| Formula | Case | Theory | Remark | Result |
|---|---|---|---|---|
| an interstitial O2 molecule in amorphous Ga-Zn oxide (Ga:Zn = 2:1) | at a site beside a void where it rests at charge 0 as a triplet O2 molecule, with O bonded to Zn at 2.44 Å, and O bonded to no metal | DD-PBE0 | a learned potential made the glass; not checked against measurements, and a related check on crystals missed; one site in one model | effective U parameter (correlation energy) 0.18 eV |
| interstitial H near the interface of Al2O3 on As-terminated In0.5Ga0.5As(001) | in In₀.₅Ga₀.₅As at a distance of 1.6 Å from its lower As-terminated (001) interface with Al₂O₃ (no. 2), 1-fold As-coordinated at q = +1, 1-fold at q = -1 | r2SCAN meta-GGA | one site in one model; its depth differs with its charge; the same calculation in HSE06 missed its lab check | effective Hubbard correlation energy U of the defect at charge 0 -0.13 eV |
| N on O's site in amorphous In-Zn oxide (In:Zn = 2:1) | at an O site originally bonded to In at 2.07 Å, In at 2.15 Å, In at 2.23 Å, In at 2.52 Å | HSE06 (relaxed in HSE06) | a learned potential made the glass; not checked against measurements, and a related check on crystals missed; one site in one model | effective U parameter (correlation energy) -0.54 eV |
| hydrogen interstitial near the heterointerface of an amorphous Al₂O₃ film on amorphous In₃GaZn₂O₈ | 3.2 Å deep in the amorphous Al₂O₃ measured from interface #1, number of bonds: 1 to O for charge +1 e, 3 to Al for charge -1 e | r2SCAN meta-GGA | one site in one model; the same calculation in HSE06 missed its lab check | effective Hubbard correlation energy U of the defect at charge 0 -2.82 eV |
| Si₃≡C• defect near the nitrided SiO₂/4H-SiC interface on the (0001) and (000-1) faces | 1.0 Å into the 4H-SiC from interface 2, the C face, (000-1), of 4H-SiC against nitrided SiO2 | HISS | one site in one model; the same calculation in HSE06 failed its lab check | effective Hubbard correlation energy U of the defect at charge 0 2.31 eV |
| N on O's site in amorphous In-Ga-Zn oxide (In:Ga:Zn = 1:1:2) | at an O site originally bonded to Zn at 1.93 Å, Zn at 2.01 Å, In at 2.08 Å, Zn at 2.11 Å | HSE06 hybrid DFT | a learned potential made the glass; not checked against measurements, and a related check on crystals missed; a single hole may be bound too weakly; one site in one model | effective U parameter (correlation energy) 0.14 eV |
| O vacancy in the vicinity of the a-InGaZnO₄/a-SiO₂ interface (model no. 2) | 4.2 Å deep in the a-InGaZnO₄ layer measured from interface 1, bonded to 3 Ga | r2SCAN meta-GGA | one site in one model; includes a wider rearrangement of the stack; not converged with the cell's size; a lower structure may be missing; the same calculation in HSE06 missed its lab check | effective Hubbard correlation energy U of the defect at charge +1 -1.15 eV |
| interstitial O near the interface of amorphous HfO2 on amorphous InGaZn4O7 | 0.5 Å into the amorphous InGaZn4O7 from interface 1, bonded to 1 Ga + 1 Hf + 1 O at charge 0, bonded to 1 Ga + 1 Hf + 2 Zn at charge -2 | HSE06 hybrid DFT | one site in one model; this method missed its lab check | effective Hubbard correlation energy U of the defect at charge -1 -0.49 eV |
| an N dangling bond (backed by two Si) near the interface of SiO2 on Si3N4 (model 2) | 1.2 Å into the amorphous Si3N4 from interface 2 | HSE06 hybrid DFT | one site in one model; this method missed its lab check | effective Hubbard correlation energy U of the defect at charge 0 1.45 eV |
| molecule of O₂ occupying an interstice in an amorphous oxide of In and Zn in the atomic ratio 1:1 | at a site beside a void where it rests at charge 0 as a triplet O2 molecule, with O bonded to In at 2.39 Å, and O bonded to In at 2.64 Å | HISS | a learned potential made the glass; not checked against measurements, and a related check on crystals missed; one site in one model | effective U parameter (correlation energy) 0.23 eV |
| oxygen interstitial defect in a-Ga-Zn-O, Ga/Zn = 1/2 | peroxide dumbbell when relaxed at charge 0, O–Ga 1.89 Å and O–Zn 2.03 Å at one end, O–Zn 2.05/2.23/2.24 Å at the other | HISS | a learned potential made the glass; not checked against measurements, and a related check on crystals missed; a single hole may be bound too weakly; one site in one model | effective U parameter (correlation energy) -0.32 eV |
| N-doped amorphous In-Ga-O (one N_O, In:Ga = 1:1) | O site originally coordinated by Ga (1.83 Å) and two In (2.09 and 2.10 Å) | HSE06 hybrid DFT | a learned potential made the glass; not checked against measurements, and a related check on crystals missed; a single hole may be bound too weakly; one site in one model; includes a lasting rearrangement of the glass | effective U parameter (correlation energy) 1.51 eV |
| an S vacancy near the interface of amorphous Al2O3 on monolayer MoS2 | 1.5 Å into the monolayer MoS2 from interface 2, at a site bonded to 3 Mo | TASK | one site in one model; a nearby site is lower; a lower state of another sort isn't counted; a broken-symmetry spin state; the same calculation in HSE06 missed its lab check | effective Hubbard correlation energy U of the defect at charge 0 1.34 eV; effective Hubbard correlation energy U of the defect at charge -1 0.61 eV |
| interstitial O in amorphous In-Ga-Zn-O with an In:Ga:Zn atomic ratio of 1:3:2 | local structure when q = 0: peroxide unit, one O bound to Ga/Zn at 1.87/2.05 Å, the other to Zn/In at 2.07/2.14 Å | HISS | a learned potential made the glass; not checked against measurements, and a related check on crystals missed; a single hole may be bound too weakly; one site in one model; a lower form of another sort isn't counted | effective U parameter (correlation energy) -1.51 eV |
| peroxo defect of charge +2 arising from hole self-trapping in noncrystalline In-Zn oxide (In:Zn molar ratio 1:2) | located within a few Å of an O atom contributing to the VBM, whose bonds to Zn were originally 1.87, 1.90 and 1.92 Å long | HISS | a learned potential made the glass; not checked against measurements, and a related check on crystals missed; a single hole may be bound too weakly; one site in one model | effective U parameter (correlation energy) -0.98 eV |
| N-doped amorphous In-Ga-O (one N_O, In:Ga = 3:1) | oxygen site, original nearest neighbors: Ga 1.97 Å, In 2.12 Å, In 2.19 Å, In 2.32 Å | HISS | a learned potential made the glass; not checked against measurements, and a related check on crystals missed; a single hole may be bound too weakly; one site in one model | effective U parameter (correlation energy) 0.23 eV |
| interstitial O₂ molecule in a-InGaZnO of composition In:Ga:Zn = 5:1:3 | site next to a void, relaxing at q = 0 to triplet O₂ with no O–metal bonds | HSE06 hybrid DFT | a learned potential made the glass; not checked against measurements, and a related check on crystals missed; one site in one model | effective U parameter (correlation energy) 0.40 eV |
| oxygen interstitial in a-InGaZnO₄ | incorporated as peroxide when the defect charge is 0, one O forming bonds of 1.95 and 2.16 Å to Ga, the other of 1.99 Å to Zn and 2.03 Å to Ga | HSE06 hybrid DFT | a learned potential made the glass; not checked against measurements, and a related check on crystals missed; a single hole may be bound too weakly; one site in one model; includes a lasting rearrangement of the glass | effective U parameter (correlation energy) -1.46 eV |
| oxygen interstitial near the heterointerface of an amorphous Al₂O₃ film on amorphous InGaZnO₄ | 3.9 Å into the amorphous InGaZnO4 from interface 1, bonded to 1 Ga + 2 O at charge +2, bonded to 1 Ga + 2 In at charge -2 | TASK | one site in one model; its depth differs with its charge; the same calculation in HSE06 missed its lab check | effective Hubbard correlation energy U of the defect at charge +1 0.69 eV; effective Hubbard correlation energy U of the defect at charge 0 0.54 eV |
| interstitial O in amorphous In-Ga-Zn-O with an In:Ga:Zn atomic ratio of 10:1:1 | site whose q = 0 optimized structure is a peroxide, cation distances 2.29 and 2.37 Å (both In) for one O, 2.07 Å (Zn), 2.18 Å (In) and 2.30 Å (In) for the other | HSE06 (relaxed in HSE06) | a learned potential made the glass; not checked against measurements, and a related check on crystals missed; one site in one model | effective U parameter (correlation energy) -0.03 eV |
| nitrogen incorporated in place of oxygen in an amorphous oxide of In, Ga and Zn in the atomic ratio 3:1:1 | on a threefold-coordinated O site with In neighbors at 2.09, 2.12 and 2.15 Å in the pristine host | HSE06 hybrid DFT | a learned potential made the glass; not checked against measurements, and a related check on crystals missed; a single hole may be bound too weakly; one site in one model | effective U parameter (correlation energy) 0.68 eV |
| interstitial O in amorphous In-Ga-Zn oxide (In:Ga:Zn = 1:2:1) | at a site where it rests at charge 0 as a peroxide ion, with O bonded to Ga at 1.89 Å, Zn at 2.09 Å, and O bonded to Zn at 2.03 Å, In at 2.16 Å | DD-PBE0 | a learned potential made the glass; not checked against measurements, and a related check on crystals missed; a single hole may be bound too weakly; one site in one model; a lower form of another sort isn't counted | effective U parameter (correlation energy) -1.72 eV |
| an interstitial O2 molecule in amorphous Ga2O3 | mean over sites beside voids | HISS | a learned potential made the glass; not checked against measurements, and a related check on crystals missed | effective U parameter (correlation energy) -0.25 eV |
| near-interfacial V_O in an amorphous Hf₀.₅Zr₀.₅O₂/SiO₂ bilayer, both layers amorphous | 5.6 Å deep in the a-Hf₀.₅Zr₀.₅O₂ layer measured from interface 1, bonded to 3 Zr | TASK | one site in one model; not converged with the cell's size; a lower structure may be missing; the same calculation in HSE06 missed its lab check | effective Hubbard correlation energy U of the defect at charge +1 0.19 eV |